Simulation summary

PBE gives tetragonal NpMgGe (space group #129) a maximum on-site magnetic moment of 3.93 Bohr magnetons, a magnetic polarization J of 0.87 T, an absolute value of the spin polarization at E<sub>F</sub> of 93 % and a FM stabilisation energy against the most favourable competing order of 92 meV per magnetic atom.
r2SCAN gives HfIrGe (space group Pnma) a magnetic moment of 0.00 μ_B/atom.
r²SCAN+rVV10 gives triclinic BaOsCl<sub>6</sub> (space group #2) an enthalpy of formation of -1.52 eV atom⁻¹.
r2SCAN predicts that monoclinic Tl<sub>3</sub>O(NO<sub>2</sub>) (space group #6) has a computed direct gap E<sub>g</sub>^dir of 1.84 eV.
G0W0@HSE06 predicts that triclinic Cs<sub>3</sub>V<sub>2</sub>O<sub>3</sub>(O<sub>2</sub>)F<sub>5</sub> (space group #2) (start: HSE06) has a smallest direct quasiparticle gap from G0W0 on top of HSE06 of 5.92 eV and a minimum direct gap minus fundamental gap (G0W0 on HSE06) of 0.00 eV.
r2SCAN gives CsRbAgF6 (space group I-4m2) a density ρ of 4.21 g/cc, an energy relative to competing phases of 9 meV atom⁻¹ and a cohesive energy (E<sub>coh</sub>) of 3.08 eV atom⁻¹.
G0W0@HSE06 predicts that cubic cobaltous fluoride (space group #225) has a G0W0/HSE06 lowest spin-allowed direct bandgap of 7.45 eV, a CBM exchange splitting (G0W0, HSE06 starting point) of 0.00 eV, a HSE06+G0W0 band gap of 7.36 eV and an energy separation between spin-up and spin-down valence band maxima from one-shot GW on HSE06 of 0.00 eV.
r²SCAN+U predicts that rhombohedral AlVMo<sub>2</sub>O<sub>6</sub> (space group #146) has an enthalpy of formation of -2.42 eV atom⁻¹.